First-principles data

Crystal	System	Functional	Remark	E$_{a}$ from an Arrhenius fit of the defect diffusivity over 100–400 °C, charge state +1 [eV]	log10 D$_{0}$ (cm²/s), q = +1, 100–400 °C
interstitial hydrogen in amorphous In$_{2}$O$_{3}$	model 3 (180 atoms/cell)	r2SCAN + transition-state theory	a learned potential made the glass; the activation energy is too high, to judge by measurements	1.16	-2.4
interstitial H in amorphous In-Al-Zn-O with an In:Al:Zn atomic ratio of 3:1:2	model 5 (154 atoms/cell)	HSE06 + transition-state theory with r2SCAN prefactors	a learned potential made the glass; the activation energy is too high, to judge by measurements on In-Ga-Zn oxides	1.15	-2.0
a-Sn-Zn-O (Sn:Zn = 1:1) containing an H_i defect	model 5 (155 atoms/cell)	HSE06 (relaxed in HSE06) + transition-state theory with r2SCAN prefactors	a learned potential made the glass; the activation energy is too high, to judge by measurements on In-Ga-Zn oxides	1.18	-1.8
interstitial hydrogen in amorphous SnO$_{2}$	model 4 (156 atoms/cell)	HSE06 + transition-state theory with r2SCAN prefactors	a learned potential made the glass; the activation energy is too high, to judge by measurements on In-Ga-Zn oxides	1.20	-1.8
a-In-Ge-O (In:Ge = 5:1) containing an H_i defect	model 4 (155 atoms/cell)	HSE06 (relaxed in HSE06) + transition-state theory with r2SCAN prefactors	a learned potential made the glass; the activation energy is too high, to judge by measurements on In-Ga-Zn oxides	1.13	-2.0
interstitial H in amorphous In-Sn-Zn oxide (In:Sn:Zn = 1:1:1)	150-atom sample no. 6	HSE06 + transition-state theory with r2SCAN prefactors	a learned potential made the glass; the activation energy is too high, to judge by measurements on In-Ga-Zn oxides	1.38	-1.2